{"formula": "fluorinated monoclinic ZrO2(-111), with 18.0 F per nm²", "case": "ligand transfer F* + BBr3 → Br* + BFBr2, which hands Br to a top Zr atom (originally bonded to 5 F and 3 O), 1.33 nm² cell", "xc": "r2SCAN+rVV10", "remark": "the starting site has a lower form; the surface is metastable, as it has a lower form", "zero-point correction to the activation barrier (from the adsorbed state) [eV]": -0.02, "zero-point correction to the transition-state energy (relative to the separated reactants) [eV]": -0.01, "zero-point correction to the adsorption energy before reaction [eV]": 0.01, "zero-point correction to the reaction energy (from the separated reactants to the separated products) [eV]": 0.02}
{"formula": "a-SiO2 with 2.1 OSiMe3/nm² and 2.1 OH/nm²", "case": "etch step (*O)3Si(OSi(CH3)3) + HF(g) + H2O(g) → (*O)2SiF(OSi(CH3)3) + *OH + H2O(g) (HF breaking the Si-O back bond, with H2O as the proton's relay), at the Si atom initially coordinated to four O atoms at 1.59, 1.61, 1.65 and 1.65 Å, breaking the 1.61 Å bond, 1.45 nm² supercell", "xc": "RPBE//r2SCAN+rVV10", "remark": "r2SCAN+rVV10 missed its lab check on barriers; one patch of a glass that a learned potential made; one site of one small amorphous model; the saddle covers only part of the step", "activation barrier (from the adsorbed state) [eV]": 1.55, "transition-state energy (relative to the separated reactants) [eV]": 1.22, "reverse barrier (from the adsorbed products) [eV]": 1.03}
{"formula": "surface-hydroxylated m-HfO2(-111) (2.3 OH_t and 2.3 OH_br per nm²)", "case": "surface Hf atom (bonded to 6 O, and to F of the adsorbate; 1.6 Å below the adsorbate-free surface's top heavy atom; one of 2 alike) beside intact adsorbed TaF5, coverage 0.76 × 10¹⁴ cm⁻²", "xc": "r2SCAN ΔSCF on r2SCAN+rVV10 geometries", "remark": "its lab check passed, but had no case like this; partly dissociated, with a bond stretched by over 18%; its calibration, in a metal, may not carry over; a bond of the surface opens; less sure for a transition metal in a compound", "core-level Hf 4f7/2 binding energy (from the vacuum level of the adsorbate-free surface, calibrated to one measured line) [eV]": 21.72}
{"formula": "the reaction H2O* → OH* + H* on Ir(211) precovered with 1.6 (MeCp) per nm²", "case": "1.82 nm² cell", "xc": "rev-vdW-DF2", "O-H distance in the transition state (breaking bond) [Å]": 1.38, "magnitude of the transition state's imaginary frequency (rigid slab) [cm-1]": 1082, "net Bader charge on the adsorbate in the transition state [e]": -0.20, "zero-point correction to the forward barrier [eV]": -0.18}